First-principles data

InGa5TeSe5 [Cm] by MACE-MPA-0 (machine-learned potential) (remark: doubtful: it includes the strain energy of another functional's geometry) => formation energy per atom -0.54 eV/atom
strontium iridium germanide SrIr2Ge2 [I4/mmm] by PBEsol => formation energy per atom -0.65 eV/atom
zirconium tantalum molybdenum carbide Zr2Ta2MoC5 [Imm2] by HSE06 (remark: doubtful: it includes the strain energy of another functional's geometry) => formation energy per atom -0.68 eV/atom
TiPtCo2 [P21/m] by r2SCAN => formation energy per atom -0.45 eV/atom